First-principles data

Task: estimate the optB88-vdW//rev-vdW-DF2 result for the dissociation of adsorbed AlH(CH3)2 into adsorbed AlH(CH3) and CH3 on mixed Al/Ir-terminated IrAl(110) precovered with 3.9 aluminum atoms per nm² (1.02 nm² cell) (remark: the same calculation in rev-vdW-DF2 missed its lab check on clean surfaces' barriers; the saddle is mainly another motion than the bond's breaking).
Answer: transition-state energy relative to the gas-phase reactant -1.10 eV

Task: estimate the r2SCAN ΔSCF on r2SCAN+rVV10 geometries result for an F atom (in F5Mo; bonded to Mo, and to In of the surface) of reacted MoF6 (split into F5MoO (with O from the slab, on In) and F (on In)) on hydroxylated bixbyite In2O3(111), with 3.4 bridging OH per nm² (coverage 0.56 per nm²) (remark: not checked against measurements; other products may be lower).
Answer: ΔBE(F 1s) vs. F bonded to Mo in MoF6(g) -3.88 eV, F 1s BE shift, initial-state part (reference: F bonded to Mo in gas-phase MoF6) -3.01 eV and screening contribution to the F 1s binding energy shift with respect to F bound to Mo in gaseous MoF6 -0.87 eV

Task: estimate the optB86b-vdW on r2SCAN geometries result for vacancy-mediated migration of Ag in Mo3Al [Pm-3n, No. 223] (on Mo's site, paired with a vacancy of Mo) (remark: the same calculation in r2SCAN missed its lab check; an upper bound).
Answer: Ea for diffusion at constant cv 2.22 eV

Q: What does r²SCAN give for an O atom (bonded to 2 Ga and 1 Zn; 3.76 Å from the defect) at interstitial H (charge +1; as a hydroxyl; nearest metals Ga at 2.5 Å, Ga at 2.5 Å, Ga at 2.8 Å, Zn at 3.1 Å and Zn at 3.3 Å) in amorphous Ga-Zn-O with Ga:Zn = 5:1 (remark: such values missed their lab check; a learned potential made the glass)?
A: The oxygen-17 quadrupolar coupling C_Q is 6.96 MHz and the quadrupolar asymmetry is 0.26.